{"compound": "C13H15N5O2S", "space_group": "P-1", "method": "r2SCAN+rVV10", "occupation n_2p per C atom": 2.6, "mean energy of the filled carbon 2p states measured from the valence band edge [eV]": -5.03, "occupation n_1s per H atom": 0.6, "mean energy of the filled hydrogen 1s states measured from the valence band edge [eV]": -5.79, "occupation n_2p per O atom": 4.5, "mean energy of the filled oxygen 2p states measured from the valence band edge [eV]": -4.57}
{"compound": "ScZr5Ga3", "space_group": "P63/mcm", "method": "r²SCAN", "minimum zirconium–gallium bond distance d_min [Å]": 2.79, "first-neighbor distance r(Sc–Sc) [Å]": 2.93, "first-neighbor distance r(Zr–Zr) [Å]": 2.93}
{"compound": "NbBS", "space_group": "P-3m1", "method": "r2SCAN+rVV10", "volume-normalised absorption cross-section of a small spherical particle in water over 400–700 nm [μm²/μm³]": 11, "volume-normalised absorption cross-section of a small spherical particle in water over 700–1350 nm [μm²/μm³]": 6.4}
{"compound": "C22H28I4N4O2PtS2", "space_group": "P-1", "method": "r2SCAN+rVV10", "occupation n_5p per I atom": 5.1, "mean energy of the filled iodine 5p states measured from the valence band edge [eV]": -1.69}
{"compound": "Ga2Au3Pd2", "space_group": "C2/m", "method": "r²SCAN", "mean Bader charge on palladium atoms [e]": -0.28, "mean Bader charge on gold atoms [e]": -0.26, "mean Bader charge on gallium atoms [e]": 0.66}
{"compound": "CuMg4Al9Si9O36", "space_group": "P2", "method": "r2SCAN shifted to the HSE06 gap", "refractive index extrapolated to infinite wavelength": 1.51, "optical permittivity ε_opt": 2.28, "589 nm refractive index": 1.52, "long-wavelength birefringence": 0.013, "birefringence (λ = 589 nm)": 0.013, "Abbe value": 80}
{"compound": "Sn2In6Sr", "space_group": "P4/mmm", "method": "r²SCAN", "volume-normalised absorption cross-section of a small spherical particle in water over 400–700 nm [μm²/μm³]": 8.6, "volume-normalised absorption cross-section of a small spherical particle in water over 700–1350 nm [μm²/μm³]": 2.2}
{"compound": "Cu2YAs2O4Te2", "space_group": "C2/m", "method": "r²SCAN", "incompressibility [GPa]": 46}
{"compound": "YCaSb", "space_group": "I4/mmm", "method": "r2SCAN+rVV10", "C11 [GPa]": 88.0, "C12 [GPa]": 30.8, "C13 [GPa]": 25.9, "C33 [GPa]": 145, "C44 [GPa]": 31.8, "C66 [GPa]": 51.8}
{"compound": "Zn3In2Te6", "space_group": "R3", "method": "r2SCAN+SOC", "spin splitting of the valence band [meV]": 0.00, "valence-band spin-splitting coefficient α [eV Å]": 0.09, "energy separation of the spin-split conduction bands [meV]": 0.00, "k-linear conduction-band spin-splitting coefficient [eV Å]": 0.20}
{"compound": "Ca2TiO9P2", "space_group": "Cc", "method": "r²SCAN", "E(VB) − E(VB−1) [eV]": 0.00}
{"compound": "ScBi", "space_group": "P63/mmc", "method": "r2SCAN+rVV10", "E_f [eV atom⁻¹]": -0.86}
{"compound": "Al4Mg", "space_group": "Immm", "method": "r²SCAN", "occupation n_3p per Al atom": 2.3, "band center ε_3p − EF of occupied Al states [eV]": -4.04}
{"compound": "ZnN6O14", "space_group": "Fdd2", "method": "r2SCAN+rVV10 shifted to the HSE06 gap", "direct absorption onset at α = 1 μm⁻¹ [eV]": 3.10, "theoretical optical absorption onset relative to Eg [eV]": 0.01, "direct absorption onset at α = 10 μm⁻¹ [eV]": 3.13, "α_direct at λ = 589 nm [per μm]": 0.00, "maximum theoretical PV efficiency for a 0.5-micrometer-thick absorber (direct absorption only) [%]": 3.2}
{"compound": "Rb2MnI6", "space_group": "Fm-3m", "method": "r2SCAN+U+rVV10", "occupation n_4p per Rb atom": 6.0, "band center ε_4p − EF of occupied Rb states [eV]": -10.28, "occupation n_3d per Mn atom": 5.3, "band center ε_3d − EF of occupied Mn states [eV]": -4.18, "occupation n_5p per I atom": 5.4, "band center ε_5p − EF of occupied I states [eV]": -1.63}
{"compound": "Mn2LaGeP", "space_group": "I4mm", "method": "r²SCAN", "La 5d partial density of states at the Fermi level per eV per La atom": 0.74, "La 4f partial density of states at the Fermi level per eV per La atom": 0.053, "Mn 3d partial density of states at the Fermi level per eV per Mn atom": 0.38, "Ge 4s partial density of states at the Fermi level per eV per Ge atom": 0.016, "Ge 4p partial density of states at the Fermi level per eV per Ge atom": 0.13, "P 3p partial density of states at the Fermi level per eV per P atom": 0.12}